Simulation summary

## rutile vanadium dioxide(001) (space group P42/mnm, no. 136), 7.0 Å thick film
revPBE results
work function: 4.54 eV
measured: VO2 (P21/c): work function 4.81 eV

## WGeSi, film, in (001) orientation,, t_film ≈ 12 Å, surface ∥ parent {110}_tet, Pt replacing the outermost Ge
r2SCAN meta-GGA results
work function: 5.08 eV

## MgZnAsCl (space group P3m1, no. 156), two-dimensional crystal, 3-layer
DFT-LDA results
remark: doubtful
work function: 3.12 eV

## NbZrCN(110) (space group P4/mmm, no. 123), 6.7 Å thick film
r2SCAN meta-GGA results
work function: 2.76 eV

## HfZrC2 (space group R-3m), (10-10) surface, 5.7 Å film
DFT (PBEsol) results
work function: 3.96 eV

## TlGaSeTe (space group R3m), sheet, 2 layers
PBE+D3(BJ) results
remark: doubtful
work function: 4.77 eV

## anti-NiAs-type niobium nitride(10-10), 7.6 Å thick film
DFT-LDA results
work function: 3.90 eV
measured: NbN (phase not stated): work function 3.92 eV

## ordered Hf0.5Ti1.5N(010) (space group Amm2, no. 38), 3.5 Å thick film
DFT (PBEsol) results
work function: 3.82 eV

## W2Mo(001) (space group I4/mmm, no. 139), 14.2 Å thick film
DFT (PBE) results
work function: 3.39 eV

## ZrTiSi2 (space group P21/m), (010) surface, 3.7 Å film
PW91 results
work function: 4.02 eV

## Cu2InAl3 (space group Fmm2), (110) surface, 4.3 Å film
WC results
work function: 4.31 eV

## Zr4CN3(11-20) (space group R-3m, no. 166), 6.5 Å thick film
DFT (PBE) results
work function: 3.09 eV

## AlPN2, Ge dopant on an Al site in a sheet, dopant: Ge, 25%
DFT (PBE) results
remark: doubtful
work function: 4.02 eV

## Mn2CoNiP2(010) (space group P21/m, no. 11), 3.4 Å thick film
DFT (PBEsol) results
work function: 4.63 eV

## Sr2CuO4(001) (space group I4/mmm, no. 139), 12.1 Å thick film
DFT-LDA results
work function: 4.10 eV

## ordered PtGe0.5Si0.5(100) (space group Pmma, no. 51), 9.9 Å thick film
DFT-LDA results
work function: 4.95 eV

## LaIrSi-type BaPtAs(001), 13.6 Å thick film
DFT (PBE) results
work function: 3.21 eV

## Ag3As (silver arsenide) (space group P63/mmc, no. 194), (0001)-oriented surface, 4.8 Å thick film
RPBE results
work function: 4.24 eV

## body-centered cubic niobium(111), 13.2 Å thick film
r2SCAN meta-GGA results
work function: 3.79 eV
measured: work function 4.36 eV (bcc, single crystal, (111) face)

## TiSi, (010) film, about 8 Å thick
DFT (PBE) results
work function: 3.55 eV

## WMo6 (space group C2/m), (110) surface, 4.3 Å film
DFT (PBEsol) results
work function: 4.39 eV

## ScBiSb2Te6, Cd dopant on a Sb site (site 1 of 2) in a sheet, 1 out of 4
DFT (PBE) results
remark: doubtful
work function: 4.97 eV

## Ti3Sn (space group Cmcm), (001) surface, 9.5 Å film
PW91 results
work function: 3.93 eV

## rhombohedral antimony(11-20) (space group R-3m, no. 166), 8.8 Å thick film
DFT-LDA results
work function: 4.59 eV
measured: Sb (A7, R-3m): work function 4.56 eV (photoelectric)

## beta-SrSi2 (space group I41/amd), (100) surface, 6.6 Å film
DFT (PBEsol) results
work function: 3.48 eV

## ScNbGa2, film, in (110) orientation,, ~8 Å thick, outermost Nb replaced by Hf
DFT (PBEsol) results
work function: 3.69 eV

## TaMoC2(11-20) (space group P-6m2, no. 187), 5.9 Å thick film
DFT (PBEsol) results
work function: 4.20 eV

## TiSnSe4, Bi dopant on a Se site (next to 1 Sn and 2 Ti) in a sheet, dopant: Bi, 6.25%
DFT (PBE) results
remark: doubtful
work function: 5.17 eV

## CdI2-type iron(II) iodide, two-dimensional crystal, 2-layer
r²SCAN+rVV10 results
remark: not the ground state
work function: 5.01 eV

## TaN (tantalum nitride) (space group P-62m, no. 189), (10-10)-oriented surface, 15.1 Å thick film
AM05 results
work function: 3.38 eV
measured: TaN (phase not stated): work function 4.3 eV (film, approximate, gate metal)

## W3GeSi5(100) (space group Fmm2, no. 42), 9.1 Å thick film
PW91 results
work function: 4.40 eV

## Sn4Te3S3Se2, sheet
r²SCAN+D3(BJ) results
remark: doubtful
work function: 5.28 eV